Calculated properties

Ta$_2$NbMoB$_4$(102) surface (Amm2), Mo termination above 2 B / DFT (r2SCAN) / work function 4.55 eV
gallium antimonide, interstitial beryllium diffusion, +2 charge state / RPA+ on HSE06's orbitals (remark: r2SCAN's barrier changed by +0.40 eV from the smaller supercell to the larger, so it may not be converged in the cell's size) / barrier to long-range migration in 3D 0.36 eV
pyrite-type MgSe$_2$ (Pa$\bar{3}$), Br$_{Se}$ defect, under the most favorable growth conditions for the defect / r2SCAN with HSE06 band edges / formation energy E$_f$ of the defect with charge +1 for a Fermi level at the top of the valence band 0.77 eV / formation energy E$_f$ of the defect with charge 0 for a Fermi level at the top of the valence band 1.24 eV / formation energy E$_f$ of the defect with charge -1 for a Fermi level at the top of the valence band 2.62 eV
Nb2CP (P63/mmc), (0001) surface, ending in half a plane of P over Nb / DFT (r2SCAN) / perpendicular relaxation of the outermost phosphorus atoms away from the slab's central plane -0.04 Å
Li$_2$SnS$_3$(13$\bar{3}$) surface (C2/c), Li$_2$SnS$_3$ termination above Li$_2$SnS$_3$, from the bulk band edges / hybrid DFT (HSE06) / conduction band minimum below the vacuum level 4.10 eV
K$_2$(OH)Br(100) surface (P2$_1$/m), H termination above Br, from the bulk band edges / hybrid DFT (HSE06) / conduction band minimum below the vacuum level 1.09 eV
La3SbO7 (Cmcm), (100) surface, ending in La over 3 O / DFT (r2SCAN) / perpendicular relaxation of the outermost lanthanum atoms away from the slab's central plane -0.30 Å
LiBa$_2$Cu$_3$O$_6$(001) surface (Fmmm), half a layer of Ba termination above 2 O / DFT (r2SCAN) / occupied surface-state energy relative to the VBM 0.13 eV / lowest empty surface level below the bottom of the conduction band 0.20 eV / half the trace of the surface stress tensor (tensile positive) -0.1 N/m
Ba$_2$Fe$_2$N$_3$(100) surface (Cmce), half a layer of Ba termination above Fe$_2$N$_3$ / DFT (r2SCAN) / work function 1.74 eV
BaZn$_2$Si$_2$O$_7$ (Cmcm), Si$_{Zn}$ defect, under the most favorable growth conditions for the defect / r2SCAN with HSE06 band edges (remark: further charges may be stable) / defect formation energy at mid-gap 0.06 eV
In0.938V0.062N (P63mc), random alloy / DFT (r2SCAN) / mean nearest-neighbour In–N distance 2.17 Å / mean nearest-neighbour V–N distance 1.97 Å
Gd$_2$WO$_6$ (P2$_1$2$_1$2$_1$), V$_{O}^{0}$ defect, 4a position, fractional coordinates 0.19, 0.64, 0.82, oxygen-rich environment / DFT (r2SCAN) / formation energy E$_f$ 5.87 eV
quartz-type germanium dioxide, nearest-neighbor Al$_{Ge}$–V$_{O}$ pair / hybrid DFT (HSE06) / defect magnetic moment μ in the q = +1 state 0 Bohr magnetons / defect magnetic moment μ in the q = 0 state 1 Bohr magnetons / defect magnetic moment μ in the q = -1 state 0 Bohr magnetons
CoPd$_2$Pt$_2$(103) surface (I4/mmm), half a layer of Co termination above Pt / DFT (r2SCAN) / half the trace of the surface stress tensor (tensile positive) 2.3 N/m
beta-gallium oxide (C2/m), Pr$_{Ga}$ defect, 4i site, fractional coordinates 0.34, 0, 0.19, growth regime where this defect forms most readily / r2SCAN with HSE06 band edges / formation energy E$_f$ of the defect with charge 0 for a Fermi level at the top of the valence band 2.36 eV
orthorhombic Gd$_2$TiO$_5$, Gd/Ti site exchange, charge: 0 / DFT (r2SCAN) / defect formation energy E$_{form}$ of a closely spaced antisite pair 2.97 eV
Al$_2$SiTe (I$\bar{4}$2d), F$_{Te}$ defect / r2SCAN+rVV10 with HSE06 band edges (remark: further charges may be stable) / transition level (+/-) above E$_v$ 1.01 eV / transition level (+/-) below E$_c$ 0.57 eV
lithium orthogermanate (Cmcm), N$_{O}$ defect, on the 8f position with (x, y, z) = (0, 0.2, 0.51) / r2SCAN with HSE06 band edges / donor level (+/0) above E$_v$ 1.42 eV / donor level (+/0) below E$_c$ 4.77 eV / acceptor level (0/-) above E$_v$ 3.19 eV / acceptor level (0/-) below E$_c$ 3.00 eV
antiperovskite La$_3$AlN(111) surface, half a layer of N termination above La$_3$Al / r2SCAN+rVV10 / perpendicular relaxation of the outermost nitrogen atoms away from the slab's central plane -0.60 Å
Ba$_3$InP$_3$ (Pnma) / r2SCAN+rVV10 / atomic volume 31.2 Å3/atom
Cd2Si2AsP3 (C2), As vacancy / r2SCAN with HSE06 band edges / acceptor level (0/-) above E$_v$ 0.75 eV / acceptor level (0/-) below E$_c$ 1.16 eV
pentavanadium octasulfide (C2/m) / DFT (r2SCAN) / calculated band-gap energy 0.16 eV
Pr$_3$WO$_6$(BO$_3$) (P6$_3$), V$_{B}^{0}$ defect, boron-rich environment / DFT (r2SCAN) / formation energy E$_f$ 9.31 eV
Bi$_3$GaS$_6$(110) surface (Cmc2$_1$), S termination above Bi, S and S / r2SCAN+rVV10 / occupied surface-state energy relative to the VBM 0.26 eV / half the trace of the surface stress tensor (tensile positive) 0.3 N/m